With AM05, we obtain for SrB4O7 (#31) a calculated minimum direct band gap of 7.61 eV.
With HSE06+D3, we obtain for Zn2MoO4(TeO3) (#4) (remark: D3 may have made this false) a calculated minimum direct band gap of 4.90 eV.